When the elementary step SiH* → H* + Si* on F/Ru(0001) (F precoverage 11.8 nm⁻²) (supercell area of 1.02 nm²) is calculated with harmonic transition-state theory on rev-vdW-DF2 (remark: this method missed its lab check on clean surfaces' barriers; only an estimate, as no saddle converged), the log10 of the backward rate constant in s⁻¹ (300 °C, per site at unit coverages) is 9.9.

We ran harmonic transition-state theory on r2SCAN+rVV10//rev-vdW-DF2 on the reaction Ti(CH<sub>3</sub>)Br<sub>3</sub>* + H* → TiBr<sub>3</sub>* + CH<sub>4</sub>* on Al-terminated γ-TiAl(110) (remark: the same calculation in rev-vdW-DF2 missed its lab check on barriers; the energy of spin polarization is rev-vdW-DF2's; a much lower path may exist; the slab's lower magnetic state isn't used) and found that its log10 of the backward rate constant in s⁻¹ (300 °C, per site at unit coverages) is -0.5.

We ran harmonic transition-state theory on r2SCAN+rVV10//rev-vdW-DF2 on the formation of Hhfac* and NH<sub>2</sub>* from hfac* and NH<sub>3</sub>* on Ir(211) (Hhfac: hexafluoroacetylacetone (enol), hfac: hexafluoroacetylacetonate) (remark: the same calculation in rev-vdW-DF2 missed its lab check on barriers) and found that its log10 of the backward rate constant in s⁻¹ (300 °C, per site at unit coverages) is 0.6.

When the HBr(a) → Br(a) + H(a) dissociation step on the Al/Sc-terminated Al<sub>3</sub>Sc(111) facet is calculated with harmonic transition-state theory on rev-vdW-DF2 (remark: this method missed its lab check on barriers; the saddle is mainly another motion than the bond's breaking), the log10 of the backward rate constant in s⁻¹ (300 °C, per site at unit coverages) is -2.6 and the log10 of the reaction probability per collision from the gas (300 °C) is 0.0.